{"formula": "Na3Nb2BiO9", "sg": "P-3m1", "xc": "HSE06", "E_form [eV/atom]": -2.0}
{"formula": "ordered CdS0.25Se0.75", "sg": "Pm", "case": "(001)-plane biaxial strain: +1.6%", "xc": "GW (G0W0 from HSE06)", "computed lowest direct bandgap [eV]": 1.623}
{"formula": "FeCo2Sn4", "sg": "I4/mmm", "xc": "PBEsol", "electronic density of states near the Fermi level (within about 0.2 eV) [states/eV per atom]": 0.689, "degree of spin polarisation around EF [%]": -16.07, "Hill-averaged shear modulus GH [GPa]": 32.09, "isotropic Young's modulus in the Voigt–Reuss–Hill (VRH) scheme [GPa]": 88.00, "elastic constant C11 [GPa]": 190.1, "elastic constant C12 [GPa]": 69.75}
{"formula": "MgFePt2", "sg": "P4/mmm", "case": "(001)-plane biaxial strain: +0.5%", "xc": "PBEsol", "remark": "without LO-TO splitting", "maximum zone-center phonon frequency (no LO-TO splitting) [cm⁻¹]": 306}